| Formula | Space group | Theory | Remark | Result |
|---|---|---|---|---|
| K4H2ClBr | P2/m | PET-OMat-S (machine-learned potential) | - | softest optical mode frequency at q = 0 (negative if unstable) 54.94 cm⁻¹ |
| FeAlO4 | P21/c, No. 14 | DFT-PBEsol | not the ground state | ΔEf -1.90 eV atom⁻¹ |